DFT results

| Formula | Space group | Case | Method | Remark | Result |
|---|---|---|---|---|---|
| SiCl2N(CH3)2* -> SiClN(CH3)2* + Cl* on δ-Ni2Si(100) with Ni termination, in the b < a < c setting | - | - | r²SCAN+rVV10//rev-vdW-DF2 | not checked against measurements | reaction energy E_rxn, non-interacting separate adsorbates -0.28 eV |
| hydroxylated (0001) slab of hexagonal La2O3 (OH coverage: 10.0 nm⁻²) | - | surface O atom (bonded to 5 La; 3.2 Å below the surface's top heavy atom; one of 4 alike) | HSE06 ΔSCF on r²SCAN+rVV10 geometries | its lab check passed, but had no case like this; one of several forms of this termination; the surface is metastable, as it has a lower form; a little less sure, as it converged slowly | oxygen 1s ionisation energy referred to the vacuum level and calibrated against one measured line 531.81 eV |
| wurtzite GaP, 180° domain wall, (21-30) wall plane | - | stepped IDB* (a kink each 2½ cells), propagating through movement of those kinks, under +3% c-plane biaxial strain | r²SCAN+rVV10 | not checked against measurements; small changes of the gap are unreliable | calculated E_g (of a single domain, on the supercell's k-mesh) 1.2 eV; calculated E_g (with the walls, on the supercell's k-mesh) 1.1 eV; VBM shift relative to a single domain 0.04 eV; conduction-band edge shift relative to a single domain -0.01 eV |
| CHCHCHCHC adsorbate on the N/Ti-terminated TiN(100) facet | - | - | r²SCAN+rVV10//rev-vdW-DF2 | the same calculation in rev-vdW-DF2 missed its lab check | energy of formation from CH4(g) and H2(g) 8.28 eV |
| a-InGaZnO4 (low density, 4.75 g/cc) | - | Ga atom (neighbours O at 1.81, 1.81 and 1.89 Å; nearest metal Ga at 2.94 Å; 1.81 Å from the defect) with the most spin in its sphere at an O vacancy (charge +1; the missing O was bonded to 1 In and 2 Ga; nearest metals In at 1.8 Å, Ga at 1.8 Å, Ga at 2.8 Å, Ga at 3.2 Å and Zn at 3.6 Å) | HSE06 on r²SCAN geometries | a learned potential made the glass; this form is never the stable one in HSE06 | s-projected atomic spin population (PAW sphere) 0.066 electrons; p-projected spin density integrated over the atomic PAW sphere 0.091 electrons; d component of the site-projected spin magnetisation (PAW sphere) 0.013 electrons |
| pair of neutral Ru and I atoms in vacuum | - | state: lowest found, ratio: interaction energy / unscreened nuclear repulsion energy | scalar-relativistic r²SCAN | not checked against measurements | Coulomb screening function at an internuclear distance of 2.4 Å -0.000205 |
| thermal ALD of Ru on Ru(0001) from Ru(CH3)Cp(CO)2, then O2, then NH3 | - | doses: 10 Pa for 2 s then 100 Pa for 10 s then 100 Pa for 10 s, with 5 s purges | a mean-field microkinetic model on RPBE//rev-vdW-DF2 (worse than guessing on published processes) | this model missed its lab check; the model has no sink for the precursor's carbon, so any that stays limits growth | lowest deposition temperature within the ALD window, scanned from 50 to 400 °C 275 °C |
| polar o-phase (Pca21) Hf0.5Zr0.5O2 (010) film with 2 layers of metal ions and vacuum on both sides | - | polar axis c, Hf and Zr in alternate planes, in-plane lattice relaxed, with areas as cut, bare | HSE06 on r²SCAN+rVV10 geometries | not checked against measurements; the film left that phase as it relaxed, and what it became depends on the search; the k-mesh can miss a band edge | ionisation energy (mean of both faces) 8.41 eV; mean electron affinity of the two faces 3.45 eV; calculated E_g (counting any surface states) 5.0 eV |
| Al,Sc-codoped t-ZrO2 (P42/nmc) with 6.25% Al and 6.25% Sc on the cation sublattice and 3.12% of O sites vacant for charge compensation | - | cell and ions relaxed to zero stress, single Zr28Al2Sc2O62 SQS cell | DFT-r2SCAN | the same calculation in r2SCAN+rVV10 missed its lab check; the tetragonal cell is distorted, and is tetragonal only on average | direction-averaged clamped-strain static permittivity 36.1; ε_min^S (static, smallest principal value) 24.4; intermediate principal value of the clamped static dielectric tensor 34.6; ε_max^S (static, largest principal value) 49.2 |
| O vacancy with added H and OH near the interface of amorphous SiO2 on amorphous InGaZnO4 (model 2) | - | 5.7 Å into the a-SiO2 from interface 1 | DFT-HSE06 | one site in one model; a lower structure may be missing; not checked against measurements | binding energy (positive if bound) relative to a free H atom and a free OH radical (charge 0 before and after) 6.89 eV; binding energy (positive if bound) relative to a free H atom and a free OH radical (Fermi level at the VBM of amorphous InGaZnO4) 3.60 eV; binding energy (positive if bound) relative to a free H atom and a free OH radical (Fermi level at mid-gap of amorphous InGaZnO4) 6.23 eV; binding energy (positive if bound) relative to a free H atom and a free OH radical (Fermi level at the CBM of amorphous InGaZnO4) 6.89 eV |
| CH3F* → CH3* + F* on W(110) | - | - | harmonic transition-state theory on RPBE//rev-vdW-DF2 | - | base-10 logarithm of the forward reaction rate constant in s⁻¹ at 200 °C 5.0; base-10 logarithm of the forward reaction rate constant in s⁻¹ at 300 °C 6.4; base-10 logarithm of the forward reaction rate constant in s⁻¹ at 400 °C 7.5; log10 k_b (s⁻¹ per site, unit coverages) at 300 °C -9.6; base-10 logarithm of the reactive sticking coefficient at 300 °C -9.6 |
| CH3O* → CH3* + O* on Mo(321) | - | - | RPBE//rev-vdW-DF2 | not checked against measurements | reaction energy E_rxn, non-interacting separate adsorbates -1.22 eV |
| gaseous MgCp(iBu) | - | - | PBE0-D3(BJ) | - | shortest Mg-C bond in the coordination sphere of the central atom 2.098 Å; longest magnesium-carbon distance from centre to ligand 2.328 Å; q(Mg) of the central atom, IAO 1.52 e; atoms-in-molecules (AIM) charge of the central Mg atom 1.60 e |
| Ni_i in a-SiCN:H ([H] = 39 at.%) | - | lowest-energy site per supercell, averaged over supercells | DD-PBE0 on r²SCAN geometries | not checked against measurements; the glass is a bond-switching model; this method may prefer other sites; charge or spin leaves the guest in some cells; an electronic state is unsure; inside a band | ε(+3/+2) − E_v -0.38 eV |
| orthorhombic (Pca2_1) Hf0.5Zr0.5O2(001) ferroelectric capacitor with W(110) electrodes at zero bias | - | 8 cation planes thick, ordered alloy, bcc W strained to fit the film, abrupt single-domain model, polarization counted from cubic fluorite, polarized from bottom to top, with one O moved from the film's outermost layer into the electrode at the top interface, one per 79 Å², neutral cell, planes counted from the interface that the polarization points away from | r²SCAN+rVV10 | not checked against measurements | layer-projected DOS at the Fermi energy, cation layer 1 0.10 per eV per cation; layer-projected DOS at the Fermi energy, cation layer 2 0.0054 per eV per cation; layer-projected DOS at the Fermi energy, cation layer 3 0.00029 per eV per cation; layer-projected DOS at the Fermi energy, cation layer 4 2.2e-05 per eV per cation; layer-projected DOS at the Fermi energy, cation layer 5 4.3e-05 per eV per cation; layer-projected DOS at the Fermi energy, cation layer 6 0.00055 per eV per cation |
| reaction Ni(CO)2(PH3)(g) + e⁻ → Ni(CO)2⁺(g) + PH3(g) + 2e⁻ | - | - | PBE0-D3(BJ)//ωB97X-D3(BJ) | not checked against measurements; the double hybrid and the other functionals disagree | 0 K thermochemical limit for the reaction 8.69 eV |
| gaseous Ir(OMe)2 | - | name: dimethoxoiridium | ωB97M-V//ωB97X-D3(BJ) | not checked against measurements; a ground state's spin is unsure | vertical ionisation energy (VIE) 8.14 eV; adiabatic ionisation energy 7.47 eV; vertical electron affinity (VEA) 1.11 eV; adiabatic electron affinity (AEA) 1.77 eV |
| the reaction CH3CHCHC* → CH2CHCHC* + H* on Si-terminated CoSi2(111) | - | - | optB88-vdW//rev-vdW-DF2 | the same calculation in rev-vdW-DF2 missed its lab check | forward activation barrier from the adsorbed reactant 1.24 eV |
| Si | Fd-3m | interstitial Fe at the extrinsic stacking fault on (111), charge 0, relative to its lowest site in the bulk | r²SCAN (VASP) | not checked against measurements | segregation energy at a site with 6 silicon neighbours, 15.7 Å from the fault centre 0.659 eV |
| I atom transfer from adsorbed SiClI2 to the Si-terminated C54-TiSi2(111) surface, leaving SiClI* | - | - | harmonic transition-state theory on r²SCAN+rVV10//rev-vdW-DF2 | the same calculation in rev-vdW-DF2 missed its lab check on barriers | base-10 logarithm of the forward reaction rate constant in s⁻¹ at 200 °C 11.5; base-10 logarithm of the forward reaction rate constant in s⁻¹ at 300 °C 11.6; base-10 logarithm of the forward reaction rate constant in s⁻¹ at 400 °C 11.8; log10 k_b (s⁻¹ per site, unit coverages) at 300 °C 9.7 |
| rutile-structured TiO2 with 2 aluminum substituted for titanium and 1 missing oxygen atom per 16 formula units | - | most energetically favorable configuration examined, (101) film epitaxially constrained to the RuO2 lattice, symmetry P1, ideal rutile parent-cell axes | DFT (LDA) | not checked against measurements; the rutile cell can't hold a distortion that may lower it; for one orientation of the dopants; undoped rutile TiO2 comes out much too soft; includes local shifts around the defects | average polar displacement of Ti along a 0.034 Å; avg. Ti polar shift ∥ b 0.032 Å; c component of the average Ti polar displacement 0.000 Å |
| MeOH adsorbed on bare anatase TiO2(101) | - | associative (non-dissociative) adsorption at 0.86 nm⁻² | RPA+rSE@PBEsol//r²SCAN+rVV10 | this method missed its lab check | adsorption energy, defined as E(adsorbate/surface) − E(surface) − E(free adsorbate) -1.32 eV |
| SiO2 on Si(001) (model 3) | - | O atom (bonded to 2 Si at 1.63 to 1.65 Å with an angle of 133°; 3.0 Å from the defect's centre; 1.4 Å into the amorphous SiO2 from the interface) at a Si dangling bond (backed by three Si, a centre of the Pb family) with P in place of the Si (charge 0; 0.8 Å into the Si from the interface) in a stack | DFT-HSE06 | one small model of the interface | O IAO charge (ground state) -0.91 e |
| HCOO* → CO2* + H* on Cu(111) | - | - | RPBE//rev-vdW-DF2 | not checked against measurements | reaction energy E_rxn, non-interacting separate adsorbates -0.15 eV |